First-principles data

Crystal; Symmetry; System; Method; Remark; Isotropic hyperfine parameter a for zirconium-91 [MHz]
ordered Hf0.5Zr0.5O2; Pc; O vacancy next to F replacing O, polar orthorhombic phase, Hf and Zr in alternate (001) planes, charge 0, spin 1/2, on the O site with 2 Hf and 1 Zr at a mean 2.11 Å and the O site with 2 Hf and 2 Zr at a mean 2.19 Å, about C1 symmetry, nucleus: Zr with 7 O at 2.03 to 2.30 Å, 3.56 Å from the atom with the most spin; HSE06 hybrid DFT; "hardly checked against measurements for such a metal; much of the isotropic part may be the PAW potential's error; the isotropic part is numerically unsure by about 3 MHz; the orbital term is left out, and may be large; the isotropic part lacks core polarization"; -7.69
m-ZrO2; -; H interstitial, charge 0, spin 1/2, about C1 symmetry, nucleus: Zr with 7 O at 2.05 to 2.29 Å, 3.32 Å from the atom with the most spin; r2SCAN on HSE06 geometries; "hardly checked against measurements for such a metal; this charge is never the stable one; much of the isotropic part may be the PAW potential's error; the isotropic part is numerically unsure by about 3 MHz; the orbital term is left out, and may be large; the isotropic part lacks core polarization; in a test radical the isotropic part was over 25% off the all-electron value"; 9.94